1. Sc6Co8Ni8Si7 (space group Fm-3m): r²SCAN ΔE_f -0.64 eV per atom